{"formula": "As1 Be1 P1 Pb1", "sg": "#24", "xc": "PET-OMat-S (machine-learned potential)", "bulk modulus [GPa]": 59}
{"formula": "intermetallic RhIn2", "sg": "#123", "xc": "DFT-PBEsol", "bulk modulus [GPa]": 111}
{"formula": "KMgAgTe2 (potassium magnesium silver telluride)", "sg": "#119", "xc": "PET-OMat-S (machine-learned potential)", "bulk modulus [GPa]": 20}
{"formula": "As1 B2 Sb1", "sg": "#160", "xc": "DFT-PBEsol", "bulk modulus [GPa]": 119}
{"formula": "LaZnN (lanthanum zinc nitride)", "sg": "#131", "xc": "DFT-PBEsol", "bulk modulus [GPa]": 101}
{"formula": "PbCdSn2Se4 (lead cadmium tin selenide)", "sg": "#47", "xc": "DFT (LDA)", "bulk modulus [GPa]": 62}
{"formula": "Sc5TiW2Zn4", "sg": "I4mm", "xc": "PET-OMat-S (machine-learned potential)", "bulk modulus [GPa]": 87}
{"formula": "In2 S5 Si2 Te1", "sg": "#8", "xc": "rVV10", "bulk modulus [GPa]": 33}
{"formula": "B7 N4 P3", "sg": "#119", "xc": "GFN1-xTB (tight binding)", "bulk modulus [GPa]": 260}
{"formula": "Br1 Cl3 Li2 Na2", "sg": "#123", "xc": "MACE-MPA-0+D3(BJ) (machine-learned potential)", "bulk modulus [GPa]": 30}
{"formula": "MgCd2Se3 (magnesium cadmium selenide)", "sg": "#164", "xc": "DFT-r2SCAN", "bulk modulus [GPa]": 69}
{"formula": "FrMgI3 (francium magnesium iodide)", "sg": "#194", "xc": "PET-MAD-S 1.6+D3(BJ) (machine-learned potential)", "bulk modulus [GPa]": 14}